Calculated properties

crystal & symmetry & case & method & remark & result \\
\hline
Co & Fm-3m & in shear on (111) along [11-2], other stresses relaxed & DFT (PBEsol) & past the first instability in PBEsol & volume change (at 10.5% shear strain) 0.4 %; volume change (at 12.2% shear strain) 0.4 %; volume change (at 14% shear strain) 0.6 %; volume change (at 15.7% shear strain) 0.7 %; volume change (at 17.5% shear strain) 0.8 %; volume change (at 21% shear strain) 1.0 % \\
fluorinated monoclinic HfO2(001) with 7.6 × 10¹⁴ bridging F atoms/cm² & - & B atom (bonded to 4 H and B; 1.8 Å above the adsorbate-free surface's top heavy atom) of intact adsorbed B2H6, adsorbed at a surface density of 0.95 × 10¹⁴ per cm² & PBEsol ΔSCF on r²SCAN+rVV10 geometries & not checked against measurements; one of several forms of this termination; the surface is metastable, as it has a lower form; at best metastable, as a reacted form is lower & core-level B 1s binding-energy shift (relative to B bonded to 4 H and B in gaseous B2H6) -0.47 eV \\
ZnMgSe2 & P-4m2, tetragonal & point defect Ta_{i}, atomically ordered alloy & DD-RSH-CAM & a lower state may be missing; this method missed its lab check on levels & zero phonon line (hole capture at charge +1) 2.78 eV; relaxation energy (hole capture at charge +1) 0.68 eV; mean phonon energy (hole capture at charge +1) 18 meV; lower bound on the Huang Rhys factor (hole capture at charge +1) 36.7; classical barrier to nonradiative capture (hole capture at charge +1) 1.63 eV; emission peak if radiative (hole capture at charge +1) 2.10 eV \\
amorphous SiCN:H dielectric whose H atomic fraction is 21% (represented by Si46N32C26H28) & - & reaction Si-N + HCl → Si-Cl + H-N of one molecule with one Si-N bond, lowest value found among bonds of this type & PBE0-D3(BJ) on r²SCAN+rVV10 geometries & barely checked against measurements; the glass is a bond-switching model; this glass's gap and easiest reactions may be those of defects; probably about 0.2 eV too low, to judge by coupled cluster on molecules; the molecule may have easier ways to react; the attacked bond doesn't fully break & transition-state energy (relative to the free gas and the empty glass) -0.42 eV \\
In-Ga-O in the amorphous phase (In:Ga at. ratio 1:5) & - & O atom (of those within 4 Å) whose 1s level changes most at an O vacancy (charge 0) & HSE06 on r²SCAN geometries & such values missed their lab check; a learned potential made the glass; some sites include a lasting rearrangement of the glass & size of the quadrupole coupling C_Q of ¹⁷O (mean over 32 sites) 5.23 MHz; size of the quadrupole coupling C_Q of ¹⁷O (lowest of 32 sites) 2.99 MHz; size of the quadrupole coupling C_Q of ¹⁷O (highest of 32 sites) 6.73 MHz; scatter (1σ) of the size of the quadrupole coupling C_Q of ¹⁷O (over 32 sites) 0.95 MHz; size of the quadrupole coupling C_Q of ¹⁷O (mean over the 4 sites where it's bonded to 2 Ga) 5.32 MHz; size of the quadrupole coupling C_Q of ¹⁷O (mean over the 15 sites where it's bonded to 3 Ga) 5.57 MHz \\
LaCl3 + CO dissociation channel of the isolated LaCl3(CO) molecule & - & - & CCSD(T)//ωB97X-D3(BJ) & not checked against measurements & bond dissociation energy at 0 K 0.47 eV \\
4H-silicon carbide & - & Al_{Si}-Al_{Si}, kk configuration on Si sites, total magnetic moment 2 μ_B for q = 0 and 1 μ_B for q = -1, metastable configuration for q = -1 & r2SCAN meta-GGA & the spin is unsure; a lower electronic state was found; such barriers missed their lab check, and real ones can be far lower & classical capture barrier from the configuration-coordinate curves (hole capture at charge -1) 0.00 eV; Marcus capture barrier (hole capture at charge -1) 0.00 eV \\
zirconium diboride & P6/mmm, hexagonal & rhodium diffusion by exchange with a vacancy, substitutional on the Zr site, paired with V_Zr & RPBE on r²SCAN geometries & not checked against measurements; may not be converged with the cell's size & solute-vacancy binding energy (positive if they attract) 0.41 eV \\
N on O's site near the interface of amorphous Al2O3 on amorphous InGaZn4O7 & - & 6.4 Å into the amorphous InGaZn4O7 from interface 1 & TASK & one site in one model; a metastable level in HSE06; the glass itself may hold the carrier; a nearby site is lower; a lower state of another sort isn't counted; includes a wider rearrangement of the stack; the same calculation in HSE06 missed its lab check & transition level above valence band of amorphous InGaZn4O7 (+5/+4) 0.92 eV \\
one adsorbed W atom on a (111)-oriented Au substrate compressed by 3% along both in-plane directions & - & - & r²SCAN+rVV10 & a lower site may have been missed; the adatom is metastable, as it's lower once it enters or rearranges the surface & distance to the nearest Au atom (at its lowest site) 2.60 Å; height above the clean surface's outermost atom (at its lowest site) 1.92 Å; Bader charge (at its lowest site) 0.71 e; magnitude of its Hirshfeld spin moment (at its lowest site) 3.54 μB \\
H interstitial defect in the vicinity of the orthorhombic HfO2(100)/a-SiO2 interface & - & site in a-SiO2 at 1.9 Å from interface no. 1, bound to 1 O in the +1 state and to 1 Si in the -1 state & r2SCAN meta-GGA & one site in one model; the H stays a proton, with its electrons on the stack's own atoms; its depth differs with its charge; the same calculation in HSE06 missed its lab check & effective correlation energy U (charge 0) -3.26 eV \\
H interstitial near the interfaces of a ZrO2/SiO2/Si(001) gate stack & - & 0.4 Å into the amorphous ZrO2 from interface 2, the first interface of SiO2 with ZrO2, bonded to 1 O at charge +1, bonded to 2 Zr at charge -1, Fermi level at the VBM of Si, against H2 molecules & HSE06 hybrid DFT & one site in one model; the H stays a proton, with its electrons on the stack's own atoms; not checked against measurements & formation energy (charge 0) 1.20 eV \\